DFT results

Within DFT-PBEsol, Ag substituting for Sc in wolframite-type ScNbO4 (P2/c) (1 in 4) is found to have a net spin moment of the cell of 2 μB and a largest spin moment on one atom of 0.733 μB. A Ga dopant on a Cd site (Ga_Cd) in CdCs3Br5 (I4/mcm, no. 140) (1 in 4) was studied in WC, where its net spin moment of the cell equals 1 μB and its largest spin moment on one atom equals 0.324 μB. A Ni dopant on a Pd site (Ni_Pd) (next to 2 Cr, 8 Pd and 2 Zn) in ZnPd6Cr (Pmmm, no. 47) (1 in 24) was studied in DFT-HSE06 (remark: doubtful), where its net spin moment of the cell equals 4.228 μB. A neutral Cd vacancy defect (v_Cd) (site 2 of 3) in Cd3Mg3Se4Te2 (P1, no. 1) (24-atom cell) was studied in vdW-DF2 (remark: doubtful: the moment doesn't fit the electron count, so bands are partly filled on this k-mesh), where its net spin moment of the cell equals 1.229 μB and its largest spin moment on one atom equals 0.293 μB. A neutral Pb vacancy defect (v_Pb) in HgPb2S2I2 (C2/m, no. 12) (35-atom cell) was studied in r²SCAN+rVV10, where its net spin moment of the cell equals 1.963 μB and its largest spin moment on one atom equals 0.352 μB. A neutral Al vacancy defect (v_Al) (next to 4 Sb) in Al5PSb4 (I-4, no. 82) (40-atom cell) was studied in r²SCAN+D3(BJ)-ATM (remark: doubtful: the moment doesn't fit the electron count, so bands are partly filled on this k-mesh), where its net spin moment of the cell equals 0.750 μB and its largest spin moment on one atom equals 0.070 μB. Within r²SCAN+rVV10, a neutral Cd vacancy defect (v_Cd) (next to 1 S and 3 Se) in Zn3Cd2S3Se2 (Cm, no. 8) (30-atom cell) (remark: doubtful: the moment doesn't fit the electron count, so bands are partly filled on this k-mesh) is found to have a net spin moment of the cell of 0.898 μB and a largest spin moment on one atom of 0.115 μB. Within DFT-PBEsol, a Bi dopant on a Hf site (Bi_Hf) in pyrochlore gadolinium hafnate (1 in 8) is found to have a net spin moment of the cell of 55 μB and a largest spin moment on one atom of 6.859 μB. A Ti dopant on a Zn site (Ti_Zn) in chalcopyrite zinc germanium arsenide (1 in 8) was studied in DFT-r2SCAN, where its net spin moment of the cell equals 2 μB and its largest spin moment on one atom equals 1.283 μB. Within mBEEF, a C dopant on an O site (C_O) (site 1 of 2) in scandium aluminate perovskite (8.33% C) is found to have a net spin moment of the cell of 2 μB and a largest spin moment on one atom of 0.754 μB. A Gd dopant on a Hf site (Gd_Hf) in OII-hafnia (6.25% Gd) was studied in DFT-r2SCAN, where its net spin moment of the cell equals 6.095 μB and its largest spin moment on one atom equals 6.729 μB. Ge substituting for P (site 1 of 2) in Ga4P2AsSb (P2221) (1 in 8) was studied in DFT (LDA) (remark: doubtful), where its net spin moment of the cell equals 0.000 μB and its largest spin moment on one atom equals 0.000 μB. A neutral As vacancy (8-fold site) in RbBe4As3 (P4/mmm) (64-atom cell) was studied in TASK, where its net spin moment of the cell equals 1.007 μB and its largest spin moment on one atom equals 0.037 μB. A Sb dopant on a S site (Sb_S) (site 1 of 2) in AlGaS3 (R32, no. 155) (1 in 24) was studied in DFT (LDA), where its net spin moment of the cell equals 0.991 μB and its largest spin moment on one atom equals 0.446 μB. Cu substituting for B in zinc-blende BP (F-43m) (6.25% Cu) was studied in DFT-HSE06 (remark: doubtful), where its net spin moment of the cell equals 0.250 μB and its largest spin moment on one atom equals 0.035 μB. A Ta dopant on a vanadium site (Ta_V) in VRb2As2 (Ibam, no. 72) (1 in 6) was studied in DFT-PBEsol (remark: doubtful: it relaxed to a cell whose proportions differ from the given one's by over 8%), where its net spin moment of the cell equals 6 μB and its largest spin moment on one atom equals 1.325 μB. Within DFT-HSE06, a Re dopant on a Ga site (Re_Ga) in GaInO3 II (12.5% Re) (remark: doubtful) is found to have a net spin moment of the cell of 4 μB and a largest spin moment on one atom of 3.314 μB. Within DFT-PBEsol, a Br dopant on an O site (Br_O) (1-fold site) in α-vanadium(V) oxide (1 in 20) is found to have a net spin moment of the cell of 1 μB and a largest spin moment on one atom of 0.193 μB. A W dopant on a Sn site (W_Sn) in SnHgCu2Te4 (I-42m, no. 121) (1 in 4) was studied in DFT-PBEsol (remark: doubtful: the moment doesn't fit the electron count, so bands are partly filled on this k-mesh), where its net spin moment of the cell equals 0.519 μB and its largest spin moment on one atom equals 0.371 μB. A Sb dopant on a Sn site (Sb_Sn) (next to 6 Se) in SnHfS2Se2 (P3m1, no. 156) (1 in 8) was studied in rev-vdW-DF2 (remark: doubtful: the moment doesn't fit the electron count, so bands are partly filled on this k-mesh), where its net spin moment of the cell equals 0.678 μB and its largest spin moment on one atom equals 0.086 μB. A Co dopant on an Au site (Co_Au) in AuLaBaTe3 (Cmcm, no. 63) (1 in 6) was studied in r²SCAN+rVV10, where its net spin moment of the cell equals 2 μB and its largest spin moment on one atom equals 1.924 μB. A neutral Sr vacancy in Sr2MnTe2F2 (P-4m2) (28-atom cell) was studied in DFT-r2SCAN (remark: doubtful), where its net spin moment of the cell equals 0.443 μB and its largest spin moment on one atom equals 4.390 μB. A P dopant on an O site (P_O) in rutile tin dioxide (P4_2/mnm, no. 136) (3.12% P) was studied in r²SCAN+D3(BJ)-ATM, where its net spin moment of the cell equals 1 μB and its largest spin moment on one atom equals 0.530 μB. Within DFT-r2SCAN, a neutral Nb vacancy (site 4 of 5) in Nb14WFe (P4/mmm) (32-atom cell) (remark: doubtful) is found to have a net spin moment of the cell of 1.547 μB. Within DFT-r2SCAN, a P dopant on an O site (P_O) (site 1 of 2) in MoCa3O6 (R-3, no. 148) (1 in 24) is found to have a net spin moment of the cell of 1 μB and a largest spin moment on one atom of 0.501 μB. Within DFT-PBEsol, Cd substituting for Cr (site 1 of 4) in KCr3S5 (C2/m) (1 in 12) (remark: not the ground state; doubtful: it relaxed to a cell whose proportions differ from the given one's by over 8%) is found to have a net spin moment of the cell of 32 μB and a largest spin moment on one atom of 2.788 μB. Within PBEsol+U, W substituting for V in scheelite-type ScVO4 (I41/a) (1 in 8) is found to have a net spin moment of the cell of 0.999 μB and a largest spin moment on one atom of 0.953 μB. Within r²SCAN+rVV10, a neutral O vacancy defect (v_O) in NiIrRa2O6 (Fm-3m, no. 225) (30-atom cell) is found to have a net spin moment of the cell of 13 μB and a largest spin moment on one atom of 1.746 μB. A Cu dopant on a Cd site (Cu_Cd) (site 1 of 3) in Cd3Mg2STe4 (Cm, no. 8) (1 in 9) was studied in DFT-PBEsol (remark: doubtful), where its net spin moment of the cell equals 0.297 μB and its largest spin moment on one atom equals 0.066 μB. A W dopant on an As site (W_As) (3-fold site) in arsenic selenide (C2/m, no. 12) (1 in 12) was studied in rVV10 (remark: doubtful), where its net spin moment of the cell equals 0.130 μB and its largest spin moment on one atom equals 0.028 μB. A Se dopant on a Br site (Se_Br) in silver tetrabromomercurate (I-42m, no. 121) (1 in 20) was studied in DFT-r2SCAN, where its net spin moment of the cell equals 1 μB and its largest spin moment on one atom equals 0.347 μB. A P dopant on a S site (P_S) in AgYSSe (R-3m, no. 166) (1 in 8) was studied in WC (remark: doubtful: the moment doesn't fit the electron count, so bands are partly filled on this k-mesh), where its net spin moment of the cell equals 0.778 μB and its largest spin moment on one atom equals 0.136 μB.